Simulation summary

strontium indium germanide SrInGe (P63/mmc) by r2SCAN → worst-axis ρ0λ 75.0 ×10⁻¹⁶ Ω m²
IrGeAs (P21/c) by r2SCAN → worst-axis ρ0λ 815 ×10⁻¹⁶ Ω m²
Mg4Ag2Ga3 (C2/m) by r2SCAN → worst-axis ρ0λ 15.1 ×10⁻¹⁶ Ω m²
rhodium copper germanide Rh2CuGe (P4/mmm) by r2SCAN → worst-axis ρ0λ 16.7 ×10⁻¹⁶ Ω m²
LaGdTl6 (P4/mmm) by r2SCAN → worst-axis ρ0λ 17.2 ×10⁻¹⁶ Ω m²
Pt4SnGe (C2/c) by r2SCAN → worst-axis ρ0λ 22.6 ×10⁻¹⁶ Ω m²
Sr2Pt4Zn3In (P-4m2) by r2SCAN → worst-axis ρ0λ 27.0 ×10⁻¹⁶ Ω m²
lanthanum iridium germanide La3Ir2Ge4 (C2/m) by r2SCAN → worst-axis ρ0λ 42.3 ×10⁻¹⁶ Ω m²